Calculated properties

According to PET-OMAD-S (machine-learned potential), Zr3Au2In in P4/mmm has an elastic constant C44 of 70.71 GPa, a Poisson's ratio (Hill average) of 0.336, a longitudinal speed of sound in a polycrystal of 3.967 km/s, a transverse speed of sound in a polycrystal of 1.970 km/s and an elastic Debye temperature of 243.9 K.
At the hybrid DFT (HSE06) level, substitutional Mo on the W site in Ti$_{2}$WC$_{2}$ in R3m, rhombohedral (dopant: Mo, 25%) shows a density of states within about 0.4 eV of the Fermi level of 0.185 states/eV per atom.